DFT results

* ZrTiSn, (001) film, about 8 Å thick (on the ordered crystal's own axes), with Pb for the outermost Sn: HSE12 theoretical E_gap 0.00 eV
* Cu5PdAu6In4 (space group Fmmm): PET-OMAD-S (machine-learned potential) B_0 125 GPa